DFT results

amorphous HfO2 with 6.7 × 10¹⁴ F atoms/cm², reaction Hf(NMe2)4 → Hf(NMe2)3* + NMe2* (Hf(NMe2)4 = tetrakis(dimethylamido)hafnium), 1.19 nm² cell by rev-vdW-DF2//r2SCAN+rVV10 (remark: not checked against measurements; one patch of a glass that a learned potential made; the slab has a lower form) -> reaction energy from the separated reactants to the adsorbed products -2.43 eV
non-crystalline SiO2 with 4.1 surface OH groups per square nanometer, reaction [C8H17O3P]H* + HfCp(NMe2)3 → [C8H17O3P]Hf(C5H5)(NMe2)2* + HNMe2 (HfCp(NMe2)3 = (cyclopentadienyl)tris(dimethylamido)hafnium) at a full inhibitor layer of octylphosphonic acid (bound by OctPO3H2 + OH* → PC8H18O3* + H2O; 4.1 per nm²), less one molecule per cell,, 1.45 nm² cell by r2SCAN+rVV10 (remark: not checked against measurements; one patch of a glass that a learned potential made; the reference layer relaxed to a lower form; the slab has a lower form) -> reaction energy from the separated reactants to the separated products -0.85 eV